{"compound": "a Si dangling bond (backed by three C) near the interface of Al2O3 on 4H-SiC(0001)", "system": "0.9 Å into the 4H-SiC from interface 1, the Si face, (0001), of 4H-SiC against Al2O3, total charge -1, reaction: among the atoms of Si-H + H in a bond of the channel, a step that breaks C-H, Si-H, O-Al and Al-O and forms Si-C, Si-H, O-Al, Al-O, Al-H, Al-O, O-Al and Al-H", "method": "HISS", "remark": "one path at one site in one model; not checked against measurements", "energy of the initial state relative to the neutral dangling bond alone, H2 in the gas and an electron at the conduction edge of 4H-SiC [eV]": 1.26, "energy of the final state relative to the neutral dangling bond alone, H2 in the gas and an electron at the conduction edge of 4H-SiC [eV]": -1.34}